Computed values

NbMo (space group Pm-3m) / MS2 (remark: without LO-TO splitting) / top optical phonon 260 cm⁻¹
GePS3 (space group Pc) / vdW-DF2 / calculated smallest direct gap 2.297 eV
CaZn5O6 (space group R3) / PBEsol / bulk modulus 124 GPa
Mg2AsBr (space group R3m), at 4 GPa / vdW-DF-cx / volume 26 Å³ per atom
LiBiO2 (space group P4mm) / MACE-MPA-0 (machine-learned potential) (remark: doubtful: it includes the strain energy of another functional's geometry) / energy of formation -1.5 eV per atom
BiSb (space group P2_1/m), -1% uniaxial strain along [001] / MACE-MPA-0 (machine-learned potential) / volume 35 Å³ per atom
AgMnF4 (space group Pbcn) / PBE+U / volume 15 Å³ per atom
Ge2SSe (space group P2_1/c) / PBEsol / mean electron mass 0.27 electron masses